DFT results

Q: What does r2SCAN+U give for CaAgCoF₆ (Pca2₁)?
A: The V/N is 12.9 Å^3/atom.

Task: estimate the r²SCAN result for Sc6Ir2B (C2/m).
Answer: V/N 19.6 Å^3/atom

Task: estimate the r2SCAN+U result for Mo₃O₅ (P1̄).
Answer: V/N 11.9 Å^3/atom

Q: What does r²SCAN give for Ag₂BeF₆ (P2/c)?
A: The V/N is 12.3 Å^3/atom.

Q: What does r2SCAN+rVV10 give for Rh₂WO₇ (P2₁)?
A: The V/N is 10.9 Å^3/atom.

Task: estimate the r²SCAN result for Y₇Zn₂H₁₀ (I4/mmm).
Answer: V/N 14.1 Å^3/atom

Q: What does r²SCAN give for BaLaO₂ (P3̄m1)?
A: The V/N is 22.2 Å^3/atom.

Q: What does r²SCAN give for Rh2Sn6Ge (P-3m1) (no spin)?
A: The V/N is 24.5 Å^3/atom.